First-principles data

- H adatom on a freestanding 2H-MoTe$_{2}$ monolayer: rev-vdW-DF2 (remark: the same atoms are lower as another defect; such values missed their lab check) (+/0) donor level above the valence band 0.69 eV, (+/0) donor level below the conduction band 0.42 eV, (+1/0) charge transition level relative to the vacuum level -4.39 eV, (0/-) acceptor level above the valence band 1.02 eV, (0/-) acceptor level below the conduction band 0.09 eV, (0/-1) charge transition level relative to the vacuum level -4.06 eV
- decomposition step of surface-bound cyclic C(CH$_{2}$CH$_{3}$)CH$_{2}$CH$_{2}$CH$_{2}$CH to cyclic C(CH$_{2}$CH$_{3}$)CH$_{2}$CH$_{2}$CHCH plus adsorbed H on Mo(110): RPBE//rev-vdW-DF2 intrinsic activation energy of the surface step, from the adsorbed reactant 0.47 eV, transition-state energy referenced to the vapor-phase reactant 0.51 eV